Simulation summary

Pb2HfTiO6 (#160) by MACE-MPA-0 (machine-learned potential) (remark: without LO-TO splitting) -> highest Γ-point phonon frequency 766 cm-1
Ba3HfZr2O9 (#123) by MACE-MPA-0 (machine-learned potential) -> heat of formation -3.43 eV/atom
Sn2PtS4Se2, sheet, under an in-plane biaxial strain of -0.8% by GGA-PBEsol -> conduction band minimum below the vacuum level 4.81 eV
Li4Mg (#12), (001) in-plane biaxial strain of -1.5% by MACE-MPA-0 (machine-learned potential) -> E(ε) − E(0) 1.316 meV per atom, avg. in-plane stress (+ = tension) -0.693 GPa
InAlP2 (P-6m2) by PBE+D3(BJ) (remark: doubtful) -> DOS near EF (about ±0.2 eV) 0.225 states/eV per atom
V4CN3 (#156), under 3 GPa pressure by r²SCAN -> volume strain εV -1.319 %
Rb2ScAgCl6 (#123), uniaxial strain ε = +2% along [110] by SevenNet-l3i5 (machine-learned potential) -> atomic volume 29.4 Å³/atom
In2BiBr (#44) by PET-OMat-S (machine-learned potential) (remark: doubtful: it relaxed to a cell whose proportions differ from the given one's by over 8%) -> atomic volume 32.4 Å³/atom
TiSiC2 (#156), uniaxial strain ε = -1% along [0001] by GGA-PBE -> E(ε) − E(0) 1.110 meV per atom, σ (uniaxial, tension positive) -3.007 GPa
HfMoSe10, sheet by GGA-PBE -> DOS near EF (about ±0.2 eV) 0.394 states/eV per atom
Ga4Te2SeS (P3m1) by GW (G₀W₀@PBEsol) -> computed E_gap 0.76 eV
CdGeSi2O7 (C2) by MACE-MPA-0 (machine-learned potential) (remark: without LO-TO splitting) -> highest Γ-point phonon frequency 993 cm-1